crystal	symmetry	system	theory	remark	result
cobalt tantalum sulfide Co$_{2}$Ta$_{9}$S$_{6}$	P-62m	neutral V$_{\mathrm{Ta}}$, 6k position, fractional coordinates 0.2, 0.74, 0.5, Ta-rich chemical potentials	r²SCAN	-	unrelaxed formation energy 3.02 eV; change of net moment 0.0 μB
yttrium carbide Y$_{4}$C$_{7}$	P2$_{1}$/c	neutral V$_{\mathrm{Y}}$, Wyckoff 4e, x = 0.05, y = 0.16, z = 0.16, yttrium-rich growth conditions	r²SCAN	-	unrelaxed formation energy 7.81 eV
yttrium ruthenium silicide YRu$_{2}$Si$_{2}$	I4/mmm	neutral V$_{\mathrm{Y}}$, Y-rich limit	r²SCAN	-	unrelaxed formation energy 5.13 eV; change of net moment 0.0 μB
Ag$_{6}$Au intermetallic	R-3m	neutral V$_{\mathrm{Au}}$, Au-rich limit	r²SCAN	-	unrelaxed formation energy 1.08 eV; change of net moment 0.0 μB
BaIrF6	R-3	neutral Ba vacancy, Ba-rich	r²SCAN	-	unrelaxed formation energy 11.25 eV; change of net moment 2 μB
kusachiite (Bi$_{2}$CuO$_{4}$)	-	neutral V$_{\mathrm{O}}$, O-rich limit	r²SCAN	-	unrelaxed formation energy 3.58 eV; change of net moment 0.0 μB
Zn$_{2}$SeS	P-4m2	neutral V$_{\mathrm{S}}$, S-rich limit	r²SCAN	-	unrelaxed formation energy 4.58 eV; change of net moment 0.0 μB
SrMnSbF	P4/nmm	neutral V$_{\mathrm{F}}$, F-rich limit	r²SCAN	-	unrelaxed formation energy 6.59 eV; change of net moment 1 μB
barium iron sulfide Ba$_{6}$Fe$_{25}$S$_{27}$	P-4m2	neutral V$_{\mathrm{Ba}}$, Wyckoff 2e, x = 0, y = 0, z = 0.2, barium-rich growth conditions	r²SCAN	-	unrelaxed formation energy 3.87 eV; change of net moment -2 μB
SrCa$_{5}$Cd$_{3}$ intermetallic	P6$_{3}$/mcm	neutral V$_{\mathrm{Sr}}$, Sr-rich limit	r²SCAN	Another defect let the crystal relax to a form that is 10 meV per atom lower, so the crystal may be unstable, though in a metal so small a gain may come from the sampling of k-points	unrelaxed formation energy 1.00 eV
NdNiAl4	Cmcm	neutral Ni vacancy, Ni-rich	r²SCAN	-	unrelaxed formation energy 2.39 eV; change of net moment without 4f moments 0.0 μB
calcium gallium nitride Ca$_{3}$Ga$_{2}$N$_{4}$	C2/c	neutral V$_{\mathrm{Ca}}$, Wyckoff 4e, x = 0, y = 0.1, z = 0.25, calcium-rich growth conditions	r²SCAN	-	unrelaxed formation energy 6.50 eV; change of net moment 0.0 μB